Computed values

formula	symmetry	functional	bulk modulus B0 [GPa]
YCuGa	C2/m	DFT (r2SCAN)	87
Sr2PbO4-type Cd2SnO4	-	SevenNet-l3i5 (machine-learned potential)	134